We ran r2SCAN+rVV10 on rubidium iron selenide (RbFeSe2) [C2/c] and found that its 46 component of the elastic stiffness tensor in Voigt notation is -3.1 GPa.
When intermetallic ScMg4Rh5 [P4/mmm] is calculated with r2SCAN, the 11 component of the elastic stiffness tensor in Voigt notation is 208 GPa, the 12 component of the elastic stiffness tensor in Voigt notation is 96.0 GPa, the 13 component of the elastic stiffness tensor in Voigt notation is 91.8 GPa, the 33 component of the elastic stiffness tensor in Voigt notation is 208 GPa, the 44 component of the elastic stiffness tensor in Voigt notation is 70.5 GPa and the 66 component of the elastic stiffness tensor in Voigt notation is 75.4 GPa.
We ran r2SCAN on intermetallic Fe6Ni5Ga [Immm] and found that its 44 component of the elastic stiffness tensor in Voigt notation is 111 GPa, its 55 component of the elastic stiffness tensor in Voigt notation is 149 GPa and its 66 component of the elastic stiffness tensor in Voigt notation is 113 GPa.
When C3H6ClNO [P21/c] is calculated with r2SCAN+rVV10, the 44 component of the elastic stiffness tensor in Voigt notation is 5.4 GPa, the 55 component of the elastic stiffness tensor in Voigt notation is 4.2 GPa, the 66 component of the elastic stiffness tensor in Voigt notation is 9.6 GPa, the 15 component of the elastic stiffness tensor in Voigt notation is 1.9 GPa, the 25 component of the elastic stiffness tensor in Voigt notation is 1.6 GPa and the 35 component of the elastic stiffness tensor in Voigt notation is 0.7 GPa.
When lanthanum(III) sulfate (La2(SO4)3) [C2/c] is calculated with r2SCAN, the 46 component of the elastic stiffness tensor in Voigt notation is -3.8 GPa.
We ran r2SCAN on intermetallic La3PtIn [C2/m] and found that its 44 component of the elastic stiffness tensor in Voigt notation is 11.4 GPa, its 55 component of the elastic stiffness tensor in Voigt notation is 20.1 GPa, its 66 component of the elastic stiffness tensor in Voigt notation is 6.6 GPa, its 15 component of the elastic stiffness tensor in Voigt notation is 2.2 GPa, its 25 component of the elastic stiffness tensor in Voigt notation is -5.8 GPa and its 35 component of the elastic stiffness tensor in Voigt notation is 0.6 GPa.
When Ba2FeSbO6 [Fm-3m] is calculated with r2SCAN+U, the 11 component of the elastic stiffness tensor in Voigt notation is 248 GPa, the 12 component of the elastic stiffness tensor in Voigt notation is 112 GPa and the 44 component of the elastic stiffness tensor in Voigt notation is 115 GPa.
When NiCoO3 [P-1] is calculated with r2SCAN+U, the 44 component of the elastic stiffness tensor in Voigt notation is 110 GPa, the 55 component of the elastic stiffness tensor in Voigt notation is 111 GPa, the 66 component of the elastic stiffness tensor in Voigt notation is 117 GPa, the 14 component of the elastic stiffness tensor in Voigt notation is 4.4 GPa, the 15 component of the elastic stiffness tensor in Voigt notation is -2.1 GPa and the 16 component of the elastic stiffness tensor in Voigt notation is -6.8 GPa.
When rubidium palladium hydride (Rb2PdH4) [P42/mnm] is calculated with r2SCAN, the 11 component of the elastic stiffness tensor in Voigt notation is 24.9 GPa, the 12 component of the elastic stiffness tensor in Voigt notation is 10.9 GPa, the 13 component of the elastic stiffness tensor in Voigt notation is 9.3 GPa, the 33 component of the elastic stiffness tensor in Voigt notation is 21.3 GPa, the 44 component of the elastic stiffness tensor in Voigt notation is 5.7 GPa and the 66 component of the elastic stiffness tensor in Voigt notation is 7.9 GPa.
When GaRhS3 [Pnma] is calculated with r2SCAN, the 44 component of the elastic stiffness tensor in Voigt notation is 22.8 GPa, the 55 component of the elastic stiffness tensor in Voigt notation is 34.1 GPa and the 66 component of the elastic stiffness tensor in Voigt notation is 21.9 GPa.
When intermetallic Dy6Co2Ga [Immm] is calculated with r2SCAN, the 44 component of the elastic stiffness tensor in Voigt notation is 30.2 GPa, the 55 component of the elastic stiffness tensor in Voigt notation is 25.9 GPa and the 66 component of the elastic stiffness tensor in Voigt notation is 29.7 GPa.
When SrMo2(PO4)3 [P-1] is calculated with r2SCAN+U, the 11 component of the elastic stiffness tensor in Voigt notation is 88.8 GPa, the 12 component of the elastic stiffness tensor in Voigt notation is 12.4 GPa, the 13 component of the elastic stiffness tensor in Voigt notation is 50.1 GPa, the 22 component of the elastic stiffness tensor in Voigt notation is 87.8 GPa, the 23 component of the elastic stiffness tensor in Voigt notation is 51.7 GPa and the 33 component of the elastic stiffness tensor in Voigt notation is 160 GPa.
When BaPbHgO2Br2 [Cm] is calculated with r2SCAN+rVV10, the 44 component of the elastic stiffness tensor in Voigt notation is 20.1 GPa, the 55 component of the elastic stiffness tensor in Voigt notation is 13.1 GPa, the 66 component of the elastic stiffness tensor in Voigt notation is 14.2 GPa, the 15 component of the elastic stiffness tensor in Voigt notation is 0.3 GPa, the 25 component of the elastic stiffness tensor in Voigt notation is 2.3 GPa and the 35 component of the elastic stiffness tensor in Voigt notation is -2.1 GPa.
When intermetallic BaCu2In5 [Immm] is calculated with r2SCAN, the 44 component of the elastic stiffness tensor in Voigt notation is 28.5 GPa, the 55 component of the elastic stiffness tensor in Voigt notation is 25.4 GPa and the 66 component of the elastic stiffness tensor in Voigt notation is 39.4 GPa.
When VWAsP [Pmn21] is calculated with r2SCAN, the 44 component of the elastic stiffness tensor in Voigt notation is 152 GPa, the 55 component of the elastic stiffness tensor in Voigt notation is 90.8 GPa and the 66 component of the elastic stiffness tensor in Voigt notation is 165 GPa.
When C7H9NO [Pc] is calculated with r2SCAN+rVV10, the 11 component of the elastic stiffness tensor in Voigt notation is 18.9 GPa, the 12 component of the elastic stiffness tensor in Voigt notation is 9.0 GPa, the 13 component of the elastic stiffness tensor in Voigt notation is 12.8 GPa, the 22 component of the elastic stiffness tensor in Voigt notation is 11.5 GPa, the 23 component of the elastic stiffness tensor in Voigt notation is 6.8 GPa and the 33 component of the elastic stiffness tensor in Voigt notation is 48.5 GPa.
When AgGeO(AsO4) [C2/c] is calculated with r2SCAN, the 11 component of the elastic stiffness tensor in Voigt notation is 164 GPa, the 12 component of the elastic stiffness tensor in Voigt notation is 86.8 GPa, the 13 component of the elastic stiffness tensor in Voigt notation is 82.0 GPa, the 22 component of the elastic stiffness tensor in Voigt notation is 265 GPa, the 23 component of the elastic stiffness tensor in Voigt notation is 105 GPa and the 33 component of the elastic stiffness tensor in Voigt notation is 264 GPa.
We ran r2SCAN+U on aluminum chromium oxide (Al3CrO6) [Pc] and found that its 44 component of the elastic stiffness tensor in Voigt notation is 162 GPa, its 55 component of the elastic stiffness tensor in Voigt notation is 164 GPa, its 66 component of the elastic stiffness tensor in Voigt notation is 138 GPa, its 15 component of the elastic stiffness tensor in Voigt notation is 5.7 GPa, its 25 component of the elastic stiffness tensor in Voigt notation is 6.5 GPa and its 35 component of the elastic stiffness tensor in Voigt notation is 8.8 GPa.
When zinc silicate (Zn2SiO4) [R-3] is calculated with r2SCAN, the 11 component of the elastic stiffness tensor in Voigt notation is 181 GPa, the 12 component of the elastic stiffness tensor in Voigt notation is 120 GPa, the 13 component of the elastic stiffness tensor in Voigt notation is 98.0 GPa, the 33 component of the elastic stiffness tensor in Voigt notation is 254 GPa, the 44 component of the elastic stiffness tensor in Voigt notation is 29.4 GPa and the 14 component of the elastic stiffness tensor in Voigt notation is 1.2 GPa.
When K4P2S6 [P21/c] is calculated with r2SCAN+rVV10, the 11 component of the elastic stiffness tensor in Voigt notation is 28.2 GPa, the 12 component of the elastic stiffness tensor in Voigt notation is 3.3 GPa, the 13 component of the elastic stiffness tensor in Voigt notation is 13.0 GPa, the 22 component of the elastic stiffness tensor in Voigt notation is 41.2 GPa, the 23 component of the elastic stiffness tensor in Voigt notation is 15.2 GPa and the 33 component of the elastic stiffness tensor in Voigt notation is 31.2 GPa.
When Cu3Nb2O8 [P-1] is calculated with r2SCAN, the 24 component of the elastic stiffness tensor in Voigt notation is 21.6 GPa, the 25 component of the elastic stiffness tensor in Voigt notation is -20.8 GPa, the 26 component of the elastic stiffness tensor in Voigt notation is 20.1 GPa, the 34 component of the elastic stiffness tensor in Voigt notation is 9.6 GPa, the 35 component of the elastic stiffness tensor in Voigt notation is -33.4 GPa and the 36 component of the elastic stiffness tensor in Voigt notation is 8.4 GPa.
When C15H26O3S [P1] is calculated with r2SCAN+rVV10, the 24 component of the elastic stiffness tensor in Voigt notation is 0.8 GPa, the 25 component of the elastic stiffness tensor in Voigt notation is 2.3 GPa, the 26 component of the elastic stiffness tensor in Voigt notation is -3.3 GPa, the 34 component of the elastic stiffness tensor in Voigt notation is 5.9 GPa, the 35 component of the elastic stiffness tensor in Voigt notation is -5.3 GPa and the 36 component of the elastic stiffness tensor in Voigt notation is -2.8 GPa.
We ran r2SCAN+rVV10 on C9H12Cu2N8O3 [P-1] and found that its 45 component of the elastic stiffness tensor in Voigt notation is -3.0 GPa, its 46 component of the elastic stiffness tensor in Voigt notation is -0.9 GPa and its 56 component of the elastic stiffness tensor in Voigt notation is -0.3 GPa.
We ran r2SCAN on indium aluminum oxide (InAlO3) [Pnma] and found that its 11 component of the elastic stiffness tensor in Voigt notation is 431 GPa, its 12 component of the elastic stiffness tensor in Voigt notation is 141 GPa, its 13 component of the elastic stiffness tensor in Voigt notation is 139 GPa, its 22 component of the elastic stiffness tensor in Voigt notation is 305 GPa, its 23 component of the elastic stiffness tensor in Voigt notation is 147 GPa and its 33 component of the elastic stiffness tensor in Voigt notation is 413 GPa.